[harmonic transition-state theory on optB88-vdW//rev-vdW-DF2] Br-transfer step from adsorbed SiBr2CH3 to the Mo(110) surface, SiBr2CH3* → SiBrCH3* + Br* (remark: the same calculation in rev-vdW-DF2 missed its lab check on barriers; further bonds break past the saddle): log10(k_rev/s⁻¹) at 300 °C, per site at unit coverages = -4.2
[r2SCAN meta-GGA] wurtzite GaN (P63mc), Li on Ga's site next to interstitial F, net spin 1 μB at charge 0 and 0 μB at charge -1 (remark: the same atoms are lower as another defect; this method missed its lab check): acceptor ionization energy (0/-) = 0.54 eV, charge-state transition level (0/-) under the CBM = 1.83 eV
[LC-ωPBE-D3(BJ)/SMD//B3LYP-D4] Si–O bond cleavage by aqueous H2PO4⁻ in the low-k organosilicate cluster model Si(OSiH3)(CH3)2-OSiH3, 3 further explicit waters, etchant at 1 mol/L, associative path (remark: this method missed its lab check): free energy of activation ΔG_act (25 °C, max. rise from reactants or any prior minimum) = 85.1 kJ mol⁻¹, log10 of the per-bond transition state theory rate in s⁻¹ at 25 °C in 1 M etchant = -2.1
[r2SCAN+rVV10//rev-vdW-DF2] HCOO on the Ru(10-15) surface at a 2,4-dimethylpentadienyl precoverage of 1.2 nm⁻², 1.69 nm² cell, dmpd: 2,4-dimethylpentadienyl (remark: the same calculation in rev-vdW-DF2 missed its lab check on clean surfaces): formation energy relative to H2O(g), CH4(g) and H2(g) = 0.23 eV